Computed values

* hydroxyl-covered wurtzite-type ZnO(0001) bearing 5.6 bridge-bonded OH groups per square nanometer, surface Zn atom (bonded to 3 O; 1.4 Å below the adsorbate-free surface's top heavy atom) beside reacted SiH3(NiPr2) (split into C6H16NSi (on O) and H (on Zn)), surface coverage 0.92 nm⁻²: r²SCAN ΔSCF on r²SCAN+rVV10 geometries (remark: its lab check passed, but had no case like this; the slab has an unscreened polarization field; the slab's own field lowers the top's lines by roughly 0.2 eV against the substrate's; its calibration, in a metal, may not carry over; other products may be lower) Zn 2p3/2 core ionization energy (relative to the vacuum level of the surface with no adsorbate, calibrated using one experimental peak) 1024.94 eV
* amorphous InGaZnO4 with 6.9 OH per nm², surface Zn atom (bonded to 4 O; 2.6 Å below the adsorbate-free surface's top heavy atom) beside the adsorbed product of the step O-GaEt2* + H2O → O-GaEt(OH)* + C2H6 (earlier: GaEt3 binds at O-H and loses Et as C2H6), coverage 0.86 per nm²: HSE06 ΔSCF on r²SCAN+rVV10 geometries (remark: its lab check passed, but had no case like this; one small patch, and a learned potential made the glass; the surface is metastable, as it has a lower form; its calibration, in a metal, may not carry over; the product may have lower forms) Zn 2p3/2 core ionization energy (relative to the vacuum level of the surface with no adsorbate, calibrated using one experimental peak) 1026.33 eV
* bare zinc-blende ZnS(110), surface Zn atom (bonded to 3 S, and to Cl and Hf of the adsorbate; 0.5 Å below the adsorbate-free surface's top heavy atom) beside intact adsorbed HfCl4, surface coverage 0.82 nm⁻²: HSE06 ΔSCF on r²SCAN+rVV10 geometries (remark: its lab check passed, but had no case like this; its calibration, in a metal, may not carry over) Zn 2p3/2 core ionization energy (relative to the vacuum level of the surface with no adsorbate, calibrated using one experimental peak) 1027.60 eV